Computed values

TeMoO<sub>6</sub> [Pmm2] by GGA-PBE → longest distance from Te to its first shell of neighbours 1.946 Å